Simulation summary

- C15 ThOs2: r²SCAN VRH Poisson's ratio 0.441, polycrystalline P-wave velocity 3.813 km/s, transverse elastic wave velocity in the polycrystal 1.243 km/s, Debye temperature from elastic constants 157.9 K
- Ba2SbI (P4/mmm, No. 123), (001) biaxial strain, ε = +1.6%: PBE (remark: without LO-TO splitting) highest phonon wavenumber at q = 0 (without LO–TO splitting) 110 cm^-1
- zinc-blende boron phosphide (F-43m, No. 216): PBE average electron effective mass 0.31 m₀; vs measured: electron mass = 0.67 m_e (zincblende, 300 K)
- ScBiAl2O6 (R3, No. 146): HSE06 calculated bandgap 4.2 eV
- Ag2CoSnO4 (C2/m, No. 12), ↑↓↑↓ spin stacking of (010) planes: PW91+U net spin moment 0.0 μ_B/atom
- NbTa2MoC4 (Cmm2, No. 35): MACE-MPA-0 (machine-learned potential) (remark: without LO-TO splitting) highest phonon wavenumber at q = 0 (without LO–TO splitting) 547 cm^-1
- AgPd2Sn (Pmm2, No. 25): MACE-MPA-0 (machine-learned potential) ΔHf -0.3 eV atom⁻¹
- CdSnSe2 (P-6m2): PBEsol D(E) averaged from about 0.2 eV below to about 0.2 eV above EF 0.109 states/eV per atom